DFT results

| Formula | Symmetry | Case | Functional | Remark | Result |
|---|---|---|---|---|---|
| Ta5Cu | Cmmm | - | GGA-PBEsol | without LO-TO splitting | highest phonon wavenumber at q = 0 (without LO–TO splitting) 185 cm^-1 |
| CuHg2InSe4 | I-4 | - | r²SCAN | without LO-TO splitting | highest phonon wavenumber at q = 0 (without LO–TO splitting) 209 cm^-1 |
| Ba2Cd2Cu4ZnHg | C222 | - | GGA-PBEsol | - | mean density of states in a window of roughly ±0.4 eV centred on E_F 0.515 states/eV per atom; arithmetic mean of the Voigt and Reuss shear moduli 17.07 GPa; Hill-averaged Young's modulus 46.50 GPa; maximum zone-centre vibrational frequency of the computational cell 175.3 cm^-1; excess enthalpy over a mechanical mixture of I-4m2 BaCdCu2Zn and I-4m2 BaCdCu2Hg -1.314 meV per atom; Hill-averaged Poisson ratio 0.362 |
| K2Lu4TaNbO12 | Cm | - | BEEF-vdW | doubtful | m_e* 3.32 m_e |
| LaNbSe4 | C2/c | - | mTASK | - | orientationally averaged effective hole mass (harmonic average) 0.330 m_e |
| BaZn | R-3m | - | r²SCAN | - | ρ 4.169 g/cc; mean nearest-neighbour (NN) spacing 3.057 Å; unit-cell parameter a 4.679 Å; lattice constant c 25.55 Å; shortest Zn nearest-neighbor distance 2.701 Å |
| InGa2BP4 | R3m | - | GFN1-xTB (tight binding) | - | volume per atom 20.6 Å³/atom |
| HfSn2Te6 | P-3m1 | +2% biaxial strain in the (0001) plane, other dimensions held | HSE06+D3(BJ) | - | mean density of states in a window of roughly ±0.2 eV centred on E_F 0.127 states/eV per atom; strain energy E_s 7.565 meV per atom; average in-plane normal stress (+ tensile, − compressive) 2.057 GPa |